{"formula": "H-terminated 4H-SiC(0001̄) (one H per top C) with 1.0 H per nm² replaced by Br", "case": "0.98 nm² cell", "xc": "HSE06//r²SCAN+rVV10", "remark": "on the hexagonally stacked one of this polytype's two terraces; r2SCAN+rVV10 missed its lab check on level shifts", "shift of the vacuum level from the unmodified surface (against the potential deep in the slab) [eV]": 0.47}
{"formula": "partially Cl-exchanged GaN(101̄0) (6.1 NH₂ per nm² replaced by Cl), originally with one NH₂ on each top Ga and one H on each top N", "case": "0.99 nm² cell", "xc": "HSE06//r²SCAN+rVV10", "shift of the vacuum level from the unmodified surface (against the potential deep in the slab) [eV]": 2.38}